First-principles data

Q: What does hybrid DFT (HSE06) give for Cs2LiSbCl6 (Fm-3m, no. 225)?
A: The calculated min. direct gap is 4.16 eV.

Task: estimate the hybrid DFT (HSE06) result for silver(I) nitrate (R-3c, no. 167).
Answer: calculated min. direct gap 3.46 eV

Task: estimate the hybrid DFT (HSE06) result for RbLaO2 (R-3m, no. 166).
Answer: calculated min. direct gap 4.86 eV

Task: estimate the hybrid DFT (HSE06) result for tetragonal calcium tungsten oxide.
Answer: calculated min. direct gap 5.69 eV

Q: What does hybrid DFT (HSE06) give for BaTiO3 (Cmcm)?
A: The calculated min. direct gap is 3.26 eV.
Measurements on BaTiO3 (P4mm) find a smallest direct gap of 3.05 eV (298 K, optical absorption).

Q: What does HSE06+D3 give for Be2Al3As3I4 (C2221, no. 20)?
A: The calculated min. direct gap is 2.55 eV, the calculated density is 4.41 g/cm³ and the energy above the convex hull of competing phases is 30 meV atom⁻¹.

Q: What does hybrid DFT (HSE06) give for NbO2F (P4/mmm)?
A: The calculated min. direct gap is 3.46 eV.
As measured, NbO2F (ReO3 type, Pm-3m) has an optical gap of 3.1 eV (diffuse reflectance).

Q: What does r2SCAN+rVV10 give for indium oxide fluoride (R-3m, no. 166)?
A: The calculated min. direct gap is 2.51 eV.